[HSE06] ZnInGaO4 (R3m), Be_Zn defect, with the pure elements as reservoirs (remark: not checked against measurements): formation energy ΔE_f with the Fermi level at the center of the bandgap = -1.66 eV, most stable charge state with the Fermi level at midgap = 0.00 e, energy of formation for net charge 0 with the electron chemical potential at the VBM = -1.66 eV
[RPBE//rev-vdW-DF2] the reaction Si(CH3)3(OC(CF3)(CHC(CF3)(O)))* → Si(CH3)2(OC(CF3)(CHC(CF3)(O)))* + CH3* on Ru(0001) (remark: the reactant is unbound in this method, so this means little): activation barrier relative to the adsorbed reactant = 1.07 eV
[RPBE//r2SCAN+rVV10] 2×1-reconstructed silicon (001) surface passivated with chlorine, reaction BH3(g) + Cl* → BH2* + HCl(g) (exchange with a surface group; the two bonds swap partners) at a surface Si atom, 2.36 nm² cell (remark: not checked against measurements): initial-state adsorption energy ΔE_ads (negative if energetically favourable) = 0.11 eV, reaction energy after byproduct desorption, relative to the separated reactants = 0.62 eV, energy change on going from infinitely separated reactants to surface-bound products, before any desorb = 0.79 eV, gaseous product desorption energy = -0.17 eV
[r2SCAN+rVV10] a free-standing (101) film of 8 cation layers cut from polar orthorhombic (Pca21) HfO2, polar axis c, with 1 × (3 O replaced by 2 N) on each face per 36 Å² cell, faces named by its polarization as cut (remark: not checked against measurements; the film left that phase as it relaxed, and what it became depends on the search): mean bond length of N bound to 4 cations (inside the film) = 2.14 Å, mean Bader charge of N bound to 4 cations (inside the film) = -1.67 e
[r2SCAN+rVV10] α-cristobalite SiO2(101) with 4.9 single silanols per nm², band of the bend of OH bonded to Si (the 3rd highest in wavenumber of 3 such; 3 modes per cell) at the reacting site after the step O-H* + Hf(OMe)4 → O-Hf(OMe)3* + MeOH, 1.6 nm² cell (remark: the product may have lower forms): participation of the named motion in the band = 78 %